- HfZrO4 in #7, defect pair of F substituting for O and Y substituting for Zr, polar orthorhombic phase, Hf and Zr in alternate (001) planes, charge +1, spin 1/2, on the O site with 1 Hf and 2 Zr at a mean 2.11 Å, about C1 symmetry, nucleus: Hf with 7 O at 2.04 to 2.22 Å, 2.17 Å from the atom with the most spin: HSE06 hybrid DFT (remark: a lower, rearranged state exists; the isotropic part lacks core polarization) principal ¹⁷⁷Hf hyperfine value (smallest in size) -18.9 MHz, principal ¹⁷⁷Hf hyperfine value (middle in size) -20.3 MHz, principal ¹⁷⁷Hf hyperfine value (largest in size) -21.8 MHz
- orthorhombic HfO2 in #29, defect pair of Ti substituting for Hf and Zr substituting for Hf, charge +1, spin 1/2, about C1 symmetry, nucleus: Hf with 7 O at 2.03 to 2.26 Å, 2.26 Å from the atom with the most spin: HSE06 hybrid DFT (remark: hardly checked against measurements for such a metal; a lower, rearranged state exists; the electron may be partly the host's own; the isotropic part lacks core polarization) principal ¹⁷⁷Hf hyperfine value (smallest in size) -8.89 MHz, principal ¹⁷⁷Hf hyperfine value (middle in size) -9.54 MHz, principal ¹⁷⁷Hf hyperfine value (largest in size) -9.96 MHz
- hafnon (HfSiO4), Fe substituting for Hf, charge 0, spin 3, about C1 symmetry, nucleus: Hf with 8 O at 2.07 to 2.29 Å, 3.83 Å from the atom with the most spin: HSE06 hybrid DFT (remark: hardly checked against measurements for such a metal; the ground state is unsure; the isotropic part lacks core polarization) principal ¹⁷⁷Hf hyperfine value (smallest in size) -2.65 MHz, principal ¹⁷⁷Hf hyperfine value (middle in size) -2.88 MHz, principal ¹⁷⁷Hf hyperfine value (largest in size) -3.17 MHz